Calculated properties

[ωB97X-D3(BJ)] gaseous Ge(hmds)⁺, singlet, cation of: (bis(trimethylsilyl)amido)germanium: energy of zero-point vibrations = 6.253 eV
[ωB97M-V//ωB97X-D3(BJ)] gas-phase reaction e + POBr3 → POBr2 + Br⁺ + 2e (remark: not checked against measurements): thermodynamic energy threshold E_thr at 0 K = 14.47 eV
[transition-state theory on HSE06-D3(BJ)//r²SCAN+rVV10] H-capped silicon (100)-(2×1) surface, one H on each atom of the dimers, reaction Si-H* + Hf(NMe2)4 → Si-NMe2* + HfH(NMe2)3 (Hf(NMe2)4 = tetrakis(dimethylamido)hafnium) at a full inhibitor layer of butylphosphonic acid (bound by BuPO3H2 + H* → PC4H10O3* + H2; 5.1 per nm²), less one molecule per cell,, 1.18 nm² supercell, gas pressure 10 Pa (remark: not checked against measurements; a structure isn't fully relaxed; a surface atom is drawn up, over an unknown barrier; from a constrained structure, not a true saddle; other bonds change too; with estimated vibrations): decadic logarithm of the rate coefficient in s⁻¹ for reaction out of the adsorbed state at 250 °C = -37.2
[rev-vdW-DF2] decomposition of chemisorbed or physisorbed Ir(CH2CHCH2)3 to surface-bound Ir(CH2CHCH2)2(CH2CHCH) and H on Al/Ir-terminated IrAl(110) (remark: this method puts whole depositions too far uphill): reaction energy E_rxn, non-interacting separate adsorbates = -2.63 eV